optB88-vdW gives phosphorus incorporated on the tellurium sublattice in stannite-type Cu2HgSnTe4 (1 in every 16 substituted) a calculated energy of the lowest unoccupied state relative to the highest occupied state of 0.000 eV. r²SCAN+D3(BJ) predicts that a neutral bromine vacancy (site 2 of 3) in ordered ZrI0.5Br2.5 [Amm2, orthorhombic] (32-atom simulation cell, with respect to the elemental phases) has a formation energy of 4.16 eV. hybrid DFT (HSE06) gives a neutral zinc vacancy in Cu2ZnAlSe4 [I-42m, tetragonal] (calculated in a cell of 32 atoms) a mean density of states in a window of roughly ±0.4 eV centred on E_F of 0.470 states/eV per atom. DFT (PBEsol) gives a neutral tellurium vacancy (site 2 of 2) in La8P3NTe4 [R-3m, rhombohedral] (32-atom simulation cell, with respect to the elemental phases) a formation energy of 3.70 eV.